We ran r2SCAN+rVV10 on XeF2 on (1×1)-H/Ru(0001), H at fcc sites (coverage 0.99 per nm², intact) (remark: at best metastable, as a reacted form is lower in r2SCAN+rVV10) and found that its smallest interatomic distance between non-bonded adsorbate F and surface Ru atoms is 3.25 Å and its largest Δd(Xe-F) on adsorption is 0.014 Å.

When octafluorocyclobutane adsorbed on bare RuAl(110) (coverage 1.00 per nm², intact) is calculated with r2SCAN+rVV10, the smallest interatomic distance between non-bonded adsorbate F and surface Ru atoms is 2.98 Å.